Simulation summary

Sr2PbHfO6 (P21/c)
functional: r2SCAN meta-GGA
O 2p orbital occupancy per atom: 5.1
O 2p-band center vs. VBM (occupied states): -1.45 eV

V6Ga2C (I4/mmm)
functional: r2SCAN meta-GGA
C 2p orbital occupancy per atom: 3.4
C 2p-band center vs. EF (occupied states): -4.31 eV

Cr4OF11 (P1)
functional: r2SCAN+U
Cr 3d orbital occupancy per atom: 3.8
Cr 3d-band center vs. VBM (occupied states): -2.77 eV
O 2p orbital occupancy per atom: 4.6
O 2p-band center vs. VBM (occupied states): -3.31 eV
F 2p orbital occupancy per atom: 5.6
F 2p-band center vs. VBM (occupied states): -4.25 eV

lanthanum tungsten nitride (LaWN3) (R3m)
functional: r2SCAN meta-GGA
La 5d orbital occupancy per atom: 1.2
La 5d-band center vs. VBM (occupied states): -3.48 eV
La 4f orbital occupancy per atom: 0.2
La 4f-band center vs. VBM (occupied states): -2.13 eV
W 5d orbital occupancy per atom: 3.4
W 5d-band center vs. VBM (occupied states): -4.69 eV

Zr2Rh3Cu (P-3m1)
functional: r2SCAN meta-GGA
Zr 4d orbital occupancy per atom: 2.9
Zr 4d-band center vs. EF (occupied states): -3.37 eV
Rh 4d orbital occupancy per atom: 8.4
Rh 4d-band center vs. EF (occupied states): -3.18 eV
Cu 3d orbital occupancy per atom: 9.7
Cu 3d-band center vs. EF (occupied states): -2.79 eV

WRuB4 (P-6m2)
functional: r2SCAN meta-GGA
W 5d orbital occupancy per atom: 4.8
W 5d-band center vs. EF (occupied states): -3.31 eV
Ru 4d orbital occupancy per atom: 7.0
Ru 4d-band center vs. EF (occupied states): -3.90 eV
B 2p orbital occupancy per atom: 2.4
B 2p-band center vs. EF (occupied states): -4.88 eV

Dy2PtAl6Si4 (R-3m)
functional: r2SCAN meta-GGA
Si 3p orbital occupancy per atom: 3.2
Si 3p-band center vs. EF (occupied states): -3.32 eV

Na3Ba3As2P (P-62m)
functional: r2SCAN+rVV10
Ba 5p orbital occupancy per atom: 6.0
Ba 5p-band center vs. VBM (occupied states): -13.26 eV
As 4s orbital occupancy per atom: 1.8
As 4s-band center vs. VBM (occupied states): -8.97 eV
As 4p orbital occupancy per atom: 4.9
As 4p-band center vs. VBM (occupied states): -0.99 eV

Ca3Ga2Sn4 (C2/m)
functional: r2SCAN meta-GGA
Ga 4s orbital occupancy per atom: 1.3
Ga 4s-band center vs. EF (occupied states): -6.61 eV
Ga 4p orbital occupancy per atom: 2.2
Ga 4p-band center vs. EF (occupied states): -3.80 eV
Sn 5s orbital occupancy per atom: 1.5
Sn 5s-band center vs. EF (occupied states): -7.53 eV

Rb2CoPdCl6 (R-3m)
functional: r2SCAN+U
Cl 3p orbital occupancy per atom: 5.6
Cl 3p-band center vs. VBM (occupied states): -2.12 eV

Sc2Cr4Co3C3 (C2/c)
functional: r2SCAN meta-GGA
C 2p orbital occupancy per atom: 3.2
C 2p-band center vs. EF (occupied states): -4.33 eV

Rb2GeO3 (P21/c)
functional: r2SCAN meta-GGA
O 2p orbital occupancy per atom: 5.1
O 2p-band center vs. VBM (occupied states): -1.42 eV